Formula, Symmetry, System, Theory, Remark, Result
In4AsPSb2, I-4, -, DFT-HSE06, -, volume 30.8 Å³/atom
Rb₄OBr₂, I4/mmm, -, DFT-PBEsol, -, calculated band gap 0.59 eV
ordered Ta₀.₅Nb₀.₅P, Pmm2, -, optPBE-vdW, -, formation energy -0.95 eV/atom
BaCaIr2Ge6, Amm2, -, MACE-MPA-0 (machine-learned potential), -, volume 21.0 Å³/atom
Pd₅In, P6̄m2, lattice parameters set to Ag₅In values, DFT-r2SCAN, -, "resistivity times mean free path, ρλ (along c) 17.68 10⁻¹⁶ Ω m²"
ordered HfPtSe₃.₅Te₀.₅, P3m1, -, rVV10, -, shear modulus (Hill average) 23.37 GPa; Young's modulus (Hill average) 58.74 GPa; elastic constant C11 120.0 GPa; elastic constant C12 33.66 GPa; elastic constant C13 21.24 GPa; elastic constant C33 35.99 GPa
B2 TiRu, -, -, DFT-HSE06, -, density of states within about 0.4 eV of the Fermi level 0.153 states/eV per atom
ZrNbSi, Ima2, -, DFT-r2SCAN, -, density 6.634 g/cm³; mean distance to the nearest neighbour 2.680 Å; lattice constant a 5.207 Å; lattice constant b 6.398 Å; lattice constant c 6.378 Å; mean distance from the Nb site to its 4 nearest neighbours 2.714 Å
Ba2SrCaTe4, I4/mmm, -, WC, doubtful, mean electron effective mass 0.37 m_e
ordered ZnS₀.₂Se₀.₈, I4̄, -, DFT-r2SCAN, -, hole mass (harmonic mean over directions) 0.304 m_e
FeAuF₆, R3̄, "+1.6% biaxial strain parallel to (101̄0), zero out-of-plane strain", DFT-PBEsol, without LO-TO splitting, highest zone-center phonon frequency 505 cm-1
MgZn₂O₃, P3m1, (0001)-plane biaxial strain: +4.5%, DFT-PBEsol, -, volume 12.5 Å³/atom